Al2Ga3N2As3 (R3m) / MACE-MPA-0 (machine-learned potential) / lowest optical phonon frequency at Γ (imaginary shown as negative) 42.95 1/cm
CoPtGeSi (P21/m) / PET-OMat-S (machine-learned potential) / lowest optical phonon frequency at Γ (imaginary shown as negative) 83.38 1/cm
aktashite (Hg3Cu6As4S12), uniaxial strain ∥ [0001]: +3% / MACE-MPA-0+D3(BJ) (machine-learned potential) / lowest optical phonon frequency at Γ (imaginary shown as negative) 35.45 1/cm
lanthanum niobate (LaNbO4) (P-4m2) / PET-OMAD-S (machine-learned potential) / lowest optical phonon frequency at Γ (imaginary shown as negative) -178.0 1/cm
ordered CuAl0.5Ga0.5Se2 (P-3m1) / SevenNet-0 (machine-learned potential) / lowest optical phonon frequency at Γ (imaginary shown as negative) 20.19 1/cm
calcium cyanamide (CaCN2) (R-3m), uniaxial strain ∥ [11-20]: +2.4% / GGA-PBE / lowest optical phonon frequency at Γ (imaginary shown as negative) 224.4 1/cm / mean high-frequency relative permittivity 3.322 / static refractive index n(0) averaged over directions 1.823
ordered Zn0.5Hg0.5Se0.5Te0.5 (P3m1), keeping the CdHgSeTe lattice / MACE-MPA-0 (machine-learned potential) / lowest optical phonon frequency at Γ (imaginary shown as negative) 31.51 1/cm
PtCu2Au (F-43m) / EAM (force field) / lowest optical phonon frequency at Γ (imaginary shown as negative) 120.2 1/cm
cubic silver(I) oxide / GGA-PBE / lowest optical phonon frequency at Γ (imaginary shown as negative) 43.51 1/cm
GeSiO4 (Cmmm), at 6 GPa / GGA-PBE / lowest optical phonon frequency at Γ (imaginary shown as negative) 176.7 1/cm / mean high-frequency relative permittivity 3.867 / static refractive index n(0) averaged over directions 1.966
AlGaAuSb3 (Imm2) / SevenNet-0 (machine-learned potential) / lowest optical phonon frequency at Γ (imaginary shown as negative) 29.61 1/cm
Sn4Cd4CuAu (C2) / MACE-MPA-0 (machine-learned potential) / lowest optical phonon frequency at Γ (imaginary shown as negative) 17.38 1/cm